Computed values

When a gas-phase intermediate on the protolysis route from Mo(CH2CHCH2)4 + HCl to Mo(CH2CHCH2)3Cl + CH3CHCH2 (S = 0, reacting bonds present: only the original Mo-C and the newly formed H-C) is calculated with ωB97X-D3(BJ), the distance between the Mo and C atoms whose bond is broken in the reaction is 2.32 Å, the Mayer bond order of the reaction's scissile Mo–C bond is 1.30, the distance between the H and Cl atoms whose bond is broken in the reaction is 2.37 Å, the Mayer bond order of the reaction's scissile H–Cl bond is 0.18, the d(Mo–Cl) for the bond formed by the reaction is 4.20 Å and the Mayer bond order (MBO) of the Mo–Cl bond created during the reaction is 0.03.
We ran ωB97X-D3(BJ) on the gas-phase protolysis MoH2(EtCp)2 + HCl → MoH2(EtCp)Cl + EtCpH (EtCpH: 1-ethylcyclopentadiene) and found that its internuclear separation of the reacting Mo–C bond in the first reactant is 2.22 Å, its MBO(Mo–C) for the reacting bond in the first reactant is 2.37, its q_Hirshfeld(Mo) in the first reactant is 0.35 e, its length of the hydrogen–chlorine bond that reacts in the second reactant is 1.28 Å and its second-reactant Mayer bond order for the H–Cl bond that undergoes reaction is 0.99.
We ran ωB97X-D3(BJ) on the reactant complex of the gas-phase ligand exchange Mo(CH2CHCH2)Cp(CO)2 + Al(CH3)3 → Mo(CH3)Cp(CO)2 + Al(CH2CHCH2)(CH3)2 (singlet) and found that its distance between the Mo and C atoms whose bond is broken in the reaction is 2.18 Å, its Mayer bond order of the reaction's scissile Mo–C bond is 1.87, its distance between the Al and C atoms whose bond is broken in the reaction is 1.96 Å, its Mayer bond order of the reaction's scissile Al–C bond is 1.07, its d(Mo–C) for the bond formed by the reaction is 5.25 Å and its Mayer bond order (MBO) of the Mo–C bond created during the reaction is 0.00.
We ran ωB97X-D3(BJ) on the gas-phase ligand exchange MoHCp(CO)3 + Al(CH3)3 → MoH(CH3)(CO)3 + Al(CH3)2Cp and found that its internuclear separation of the reacting Mo–C bond in the first reactant is 2.31 Å, its MBO(Mo–C) for the reacting bond in the first reactant is 1.96, its q_Hirshfeld(Mo) in the first reactant is 0.30 e, its length of the aluminum–carbon bond that reacts in the second reactant is 1.96 Å, its second-reactant Mayer bond order for the Al–C bond that undergoes reaction is 1.05 and its net atomic charge of Al in the second reactant from Hirshfeld analysis is 0.59 e.
When the reactant complex of the gas-phase ligand exchange Mo(CH2CHCH2)Cp(CO)2 + Al(C2H5)3 → Mo(C2H5)Cp(CO)2 + Al(CH2CHCH2)(C2H5)2 (spin-zero state) is calculated with ωB97X-D3(BJ), the distance between the Mo and C atoms whose bond is broken in the reaction is 2.18 Å, the Mayer bond order of the reaction's scissile Mo–C bond is 1.86, the distance between the Al and C atoms whose bond is broken in the reaction is 1.97 Å, the Mayer bond order of the reaction's scissile Al–C bond is 1.02, the d(Mo–C) for the bond formed by the reaction is 5.26 Å and the Mayer bond order (MBO) of the Mo–C bond created during the reaction is 0.00.